| Crystal | Space group | Case | Theory | Remark | Log10 of the solubility in S atoms per host atom (100 °C) | Log10 of the solubility in S atoms per host atom (400 °C) | Log10 of the solubility in S atoms per host atom (800 °C) |
|---|---|---|---|---|---|---|---|
| Au-Al compound AuAl₂ | Fm3̄m | Sᵢ defect, S_Au plus the kicked-out Au atom, p_H₂S = p_H₂ = 1 bar, competing compounds not considered | r2SCAN | not checked against measurements; the lowest interstitial has a host atom off its site, which may take a high barrier to reach; in the undisturbed crystal it would dissolve less, bind to vacancies more strongly and perhaps move faster | -26.8 | -15.7 | -10.4 |